DFT results

clean (0001) surface of ruthenium, reaction Al(iBu)3 → Al(iBu)2* + iBu* (Al(iBu)3 = triisobutylaluminium) at a full inhibitor layer of (dimethylamino)trimethylsilane (bound by SiMe3(NMe2) → SiC5H14N* + ½ H2; 1.9 per nm²), less one molecule per cell,, A = 1.57 nm² per cell by optB88-vdW//r²SCAN+rVV10 (remark: not checked against measurements; from a constrained structure, not a true saddle) -> transition-state energy (relative to the separated reactants) -2.29 eV
amorphous HfO2 with 6.7 OH per nm², reaction [C8H17O3P]H* + HfCp(NMe2)3 → [C8H17O3P]Hf(C5H5)(NMe2)2* + HNMe2 (HfCp(NMe2)3 = (cyclopentadienyl)tris(dimethylamido)hafnium) at a full inhibitor layer of octylphosphonic acid (bound by OctPO3H2 + OH* → PC8H17O3* + H* + H2O; 5.0 per nm²), less one molecule per cell,, 1.19 nm² cell by rev-vdW-DF2//r²SCAN+rVV10 (remark: not checked against measurements; from a constrained structure, not a true saddle; one patch of a glass that a learned potential made; the reference layer relaxed to a lower form) -> transition-state energy (relative to the separated reactants) 4.54 eV, activation barrier (from the adsorbed state) 5.26 eV
clean TiN(100) surface, reaction NiCp2 → Ni(C5H5)* + C5H5* (NiCp2 = bis(cyclopentadienyl)nickel) at a full inhibitor layer of butanethiol (bound by BuSH → C4H9S* + ½ H2; 5.6 per nm²), less one molecule per cell,, A = 1.78 nm² per cell by r²SCAN+rVV10 (remark: not checked against measurements; from a constrained structure, not a true saddle; the inhibitors move aside, over an unknown barrier; the reference layer relaxed to a lower form) -> transition-state energy (relative to the separated reactants) 3.84 eV, activation barrier (from the adsorbed state) 4.33 eV, shift of the transition-state energy by the inhibitor (inhibited less uninhibited surface, each at its best site) 5.23 eV
clean (110) surface of tungsten, MoO2Cl2 adsorbed on a full inhibitor layer of ethanol (bound by EtOH → C2H5O* + ½ H2; 6.7 per nm²), less one molecule per cell,, A = 1.48 nm², P = 10 Pa by transition-state theory on r²SCAN+rVV10 (remark: not checked against measurements; it binds more strongly between the inhibitors; the adsorbed precursor is ionized, so this holds only at about one per cell; the reference layer relaxed to a lower form; with estimated vibrations) -> log10 of the equilibrium fractional coverage by the intact molecule, ignoring reactions (400 °C) -6.4
SiO2(101) (α-cristobalite, 4.9 single SiOH/nm²), reaction O-H* + Ru(tmm)(CO)3 → O-Ru(CO)3(tmm·H)* (Ru(tmm)(CO)3 = tricarbonyl(trimethylenemethane)ruthenium) at a full inhibitor layer of (dimethylamino)trimethylsilane (bound by SiMe3(NMe2) + H* → SiC3H9* + C2H7N; 2.5 per nm²), A = 1.63 nm², P = 10 Pa by transition-state theory on r²SCAN+rVV10 (remark: not checked against measurements; from a constrained structure, not a true saddle; with estimated vibrations) -> Arrhenius activation energy of the reaction from the adsorbed state (250 °C) 2.09 eV, log10 of the prefactor of the reaction from the adsorbed state in s⁻¹ (250 °C) 12.4, log10 of the rate constant of the reaction from the adsorbed state in s⁻¹ (250 °C) -7.7, log10 of the reverse rate constant in s⁻¹ (250 °C) 5.0, log10 of the forward rate per site in s⁻¹, ignoring the reverse reaction (250 °C) -17.6
bare Cu(111), (cyclopentadienyl)trimethoxohafnium adsorbed on a full inhibitor layer of acetylacetone (enol) (bound by Hacac → C5H7O2* + ½ H2; 2.7 per nm²), less one molecule per cell,, 1.48 nm² cell by transition-state theory on optB88-vdW//r²SCAN+rVV10 (remark: not checked against measurements; the inhibitors move aside, over an unknown barrier; with estimated vibrations) -> log10 of the rate constant of molecular desorption in s⁻¹ (150 °C) 11.6
pristine NiSi(010) in the Pnma setting, where b is the smallest lattice parameter, reaction Ru(EtCp)2 → C14H17Ru* + H* (by C-H scission; Ru(EtCp)2 = bis(ethylcyclopentadienyl)ruthenium), A = 1.13 nm² per cell by r²SCAN+rVV10 (remark: not checked against measurements; the slab has a lower form) -> reaction energy (from the separated reactants to the adsorbed products) -1.84 eV
bare Co(0001), reaction Ru(tmm)(CO)3 → C7H5O3Ru* + H* (by C-H scission; Ru(tmm)(CO)3 = tricarbonyl(trimethylenemethane)ruthenium) at a full inhibitor layer of butylphosphonic acid (bound by BuPO3H2 → PC4H10O3* + ½ H2; 5.4 per nm²), 1.47 nm² cell, gas at 10 Pa by transition-state theory on r²SCAN+rVV10 (remark: not checked against measurements; from a constrained structure, not a true saddle; the inhibitors move aside, over an unknown barrier; with estimated vibrations) -> log10 of the prefactor of the reaction from the adsorbed state in s⁻¹ (250 °C) 12.2, log10 of the rate constant of the reaction from the adsorbed state in s⁻¹ (250 °C) -57.5